First-principles data

a free-standing (100) film of 6 cation layers cut from polar orthorhombic (Pca21) HfO2 (polar axis c, 1×2 cell, bare, doped with 1 Al for Hf and 1 F for O per 51 Å² cell, dopants in the second cation layer) was studied in r2SCAN on r2SCAN+rVV10 geometries (remark: the same calculation in r2SCAN+rVV10 missed its lab check; includes a lasting rearrangement of the host; the doped film is only metastable with the dopants in the middle; includes a rearrangement of a face with the dopants in the middle), where its ΔE_seg vs. mid-slab site (< 0 if segregation is favored) equals -0.472 eV per Al.

a free-standing (100) film of 6 cation layers cut from β (C2/m) Ga2O3 (indexed on a 12.2 × 3.0 × 5.8 Å cell, 2×1 cell, bare, doped with 1 Al for Ga per 35 Å² cell, dopants in the outermost cation layer) was studied in PBEsol on r2SCAN+rVV10 geometries (remark: the same calculation in r2SCAN+rVV10 missed its lab check), where its ΔE_seg vs. mid-slab site (< 0 if segregation is favored) equals 0.286 eV per Al.